Computed values

- TeZr [Fm-3m]: MACE-MPA-0 (machine-learned potential) energy relative to the Pnma structure 375.2 meV/atom
- O₃SrZr [Cmcm]: SevenNet-l3i5 (machine-learned potential) energy relative to the Pnma structure 8.07 meV/atom
- calcite CCaO₃ [R-3c]: LDA (remark: doubtful: it includes the strain energy of another functional's geometry) energy relative to the Pnma structure -14.48 meV/atom
- delta-AlHO₂ [Pnnm]: PBEsol+D3 (remark: doubtful: it includes the strain energy of another functional's geometry) energy relative to the Pnma structure -2.03 meV/atom
- high-temperature tetragonal NbO₅P, P4/nmm starting geometry: PBEsol energy relative to the Pnma structure 19.10 meV/atom
- hexagonal BaCl₂: PBE+D3(BJ) energy relative to the Pnma structure 3.40 meV/atom
- BiF3 [Fm-3m], started as Fm-3m: LDA (remark: doubtful: it includes the strain energy of another functional's geometry) energy relative to the Pnma structure 190.6 meV/atom
- GeSe [P6₃/mmc]: PET-OMat-S (machine-learned potential) (remark: doubtful: it includes the strain energy of another functional's geometry) energy relative to the Pnma structure 65.08 meV/atom
- NiSi [P6₃/mmc]: r2SCAN (remark: doubtful: it includes the strain energy of another functional's geometry) energy relative to the Pnma structure 98.11 meV/atom
- CaCo₂O₄ [Cmcm]: PET-OMat-S (machine-learned potential) energy relative to the Pnma structure 64.70 meV/atom
- rock-salt SnSe [Fm-3m]: r2SCAN+rVV10 (remark: doubtful: it includes the strain energy of another functional's geometry) energy relative to the Pnma structure 26.94 meV/atom
- LiMnPO4 [Fdd2]: PBE+U (remark: not the ground state; doubtful: it includes the strain energy of another functional's geometry) energy relative to the Pnma structure 48.31 meV/atom
- CaF₂ [P4₂/mnm]: r2SCAN energy relative to the Pnma structure 51.81 meV/atom
- cubic O₃RuSr [Pm-3m]: PBE (remark: doubtful: it includes the strain energy of another functional's geometry) energy relative to the Pnma structure 14.15 meV/atom
- CoP [P-6m2]: LAK (remark: doubtful: it includes the strain energy of another functional's geometry) energy relative to the Pnma structure 264.5 meV/atom
- FeB [Cmcm]: PET-OMat-S (machine-learned potential) energy relative to the Pnma structure -8.65 meV/atom